Simulation summary

According to SevenNet-l3i5 (machine-learned potential), InSnSb (space group P3m1) (at the lattice parameters of AuSnSb) has a lowest optical phonon frequency at Γ (imaginary shown as negative) of 91.94 1/cm.

According to PBEsol, Rb2K2BeAsP (space group R3m) (remark: doubtful) has a static relative permittivity of 8.5.

According to PBEsol, Ga2PAs (space group Pmc21) has a lowest optical phonon frequency at Γ (imaginary shown as negative) of 58.37 1/cm.

At the LDA level, Ta3W2Nb (space group P4/mmm) shows a density of states within about 0.2 eV of the Fermi energy of 0.968 states/eV per atom.

At the r2SCAN level, B11 TiAu (+1.6% uniaxial deformation along [001]) shows a lowest optical phonon frequency at Γ (imaginary shown as negative) of 98.01 1/cm.

According to optPBE-vdW, Sc2Co3Ga (space group R-3m) (at 2.5 GPa) has a lowest optical phonon frequency at Γ (imaginary shown as negative) of 94.30 1/cm.

At the HSE06 level, Sc2IrCu (space group Fm-3m) ((110)-plane biaxial strain: +2.4%, cell clamped out of plane) (remark: without LO-TO splitting) shows a highest optical phonon frequency at Γ of 261 1/cm.

At the MS-PBEl level, Ga2AlNP2 (space group I-4m2) (+1.5% uniaxial deformation along [001]) shows an atomic volume of 17.4 Å3/atom.

According to HSE06, CaMg2Bi2 (space group P-3m1) ((0001) plane strained biaxially by -1.5%) has a calculated electronic band gap of 1.24 eV.

At the r2SCAN level, Cd2Zn2SeTe3 (space group R3m) shows a calculated electronic band gap of 0.95 eV.

According to r2SCAN+D3(BJ), WNbS2Se2 (space group P-6m2) has an atomic volume of 19.9 Å3/atom.

According to r2SCAN, CaMg2Zn3 (space group P4/mmm) has a density of states within about 0.4 eV of the Fermi energy of 0.359 states/eV per atom.

According to r2SCAN, Gd2La2O3N (space group Pm) has a bulk modulus B0 of 140 GPa.

According to AK13, Ba2ZnTe2F2 (space group P-4m2) (under +1.12% shear between [001] and [100]) has an average high-frequency dielectric constant of 4.787 and a static refractive index n(0) averaged over directions of 2.188.

According to SCAN, AgInSnTeSe3 (space group P1) (remark: doubtful: it includes the strain energy of another functional's geometry) has an AgInSnTe4–AgInSnSe4 mixing energy (I-4 endmembers as reference) of 4.790 meV atom⁻¹.

According to LDA, GaAl2B2P5 (space group R3m) has a directionally averaged hole effective mass (harmonic mean) of 0.338 m_e.

According to HSE06, cubic Cs2AgSbBr6 has an atomic volume of 36.2 Å3/atom.

According to WC, NaLiSrBr4 (space group Cm) has a calculated minimum direct energy gap of 4.223 eV.

At the BEEF-vdW level, Al5N2As3 (space group R3m) shows a density of states within about 0.2 eV of the Fermi energy of 0.087 states/eV per atom.

At the r2SCAN level, Co2RuSn (space group Fm-3m) shows a lowest optical phonon frequency at Γ (imaginary shown as negative) of 154.5 1/cm.

At the PBEsol level, Ca3Al2Te6 (space group R3) ((0001) plane strained biaxially by -3%) shows a strain energy Es of 11.11 meV atom⁻¹ and a direction-averaged in-plane stress σip (positive for tension) of -1.695 GPa.

At the r2SCAN level, MgZr2Au (space group P4mm) shows a phonon-limited in-plane resistivity ρab at 300 K of 21.88 μΩ-cm, a phonon-limited resistivity along the c axis at 300 K of 22.59 μΩ-cm, an electron-phonon mass enhancement parameter λ of 0.295 and an electronic mean free path ℓ at 300 K of 9.946 nm.

At the PET-MAD-S 1.6 (machine-learned potential) level, double perovskite NaK2GaF6 shows an atomic volume of 13.8 Å3/atom.

According to GFN1-xTB (tight binding), AgCu7 (space group Fm-3m) has an atomic volume of 14.6 Å3/atom.

According to r2SCAN, IrAg2Cu3 (space group P2/m) has an Ir-site bond length averaged over the 12 nearest neighbours of 2.711 Å.

At the OFR2 level, LaPdGe2Si (space group I4mm) (+2% biaxial strain in the (100) plane, other dimensions held) shows a calculated electronic band gap of 0.00 eV.

According to r2SCAN+D3(BJ), NaAgGe2H6 (space group Pm) has an average high-frequency dielectric constant of 4.337 and a static refractive index n(0) averaged over directions of 2.082.

At the HSE06 level, Mg2LaS3 (space group P-3m1) shows a calculated electronic band gap of 0.00 eV.

At the HSE06+D3(BJ) level, GeAsSe (space group Pnna) (-3% biaxial strain in the (001) plane) shows a calculated minimum direct energy gap of 2.652 eV.

At the PET-OMAD-S (machine-learned potential) level, Al5Bi2As2Sb (space group R3m) shows a formation energy of -0.10 eV/atom.

According to LDA, SrAg2GeS4 (space group I222) (remark: doubtful: the gap is so narrow that the bands may be inverted) has a conduction-band effective mass of 0.46 m_e.

According to r2SCAN, Ti3NbPdPt (space group I4/mmm) has a mass per unit volume of 9.248 g/cm³, an average nearest-neighbour interatomic distance of 2.734 Å, an a of 4.565 Å, a length of lattice vector c of 18.54 Å, an average distance from Pd to its 14 nearest neighbors of 2.929 Å and an average distance from Pt to its 14 nearest neighbors of 2.934 Å.